## CsCl-type LuPd (space group Pm-3m)
PBEsol results
a: 3.3896 angstrom
measured: a = 3.415 Å (CsCl type)

## wz-Al0.67Sc0.33N with Si and compensating vacancies on 12.5% and 4.17% of the cation lattice sites, respectively, σ = 0, single SQS configuration, Al24Sc16Si6N48
LDA results
remark: not checked against measurements
lattice constant a: 3.224 angstrom
lattice parameter c: 4.924 angstrom